Calculated properties

According to vdW-DF3-opt2, a (10-11)-oriented surface of Y-Ga compound YGa<sub>3</sub> (R-3m, #166) (10.4 Å thick film) has a WF of 3.78 eV.
According to r2SCAN+rVV10, a (10-11)-oriented surface of lanthanum copper phosphide (LaCu<sub>2</sub>P<sub>2</sub>) (P-3m1, #164) (12.1 Å thick film) has a WF of 4.08 eV.